compound & system & method & remark & minimum approach distance at an energy of 1000 eV [angstrom] & minimum approach distance at an energy of 3000 eV [angstrom] \\
\hline
neutral Al atom interacting with a neutral Rb atom in vacuum & lowest electronic state found, head-on collision, vs. center-of-mass energy & scalar-relativistic MP2 & not checked against measurements & 0.501 & 0.3268 \\